rhombohedral Sc₈As₄PS₃ in R3̄m, rhombohedral by DFT-r2SCAN -> electrons per atom (filled shells, P 3p) 4.1, band centre from the Fermi level (filled shells, P 3p) -3.48 eV, electrons per atom (filled shells, S 3p) 4.8, band centre from the Fermi level (filled shells, S 3p) -5.27 eV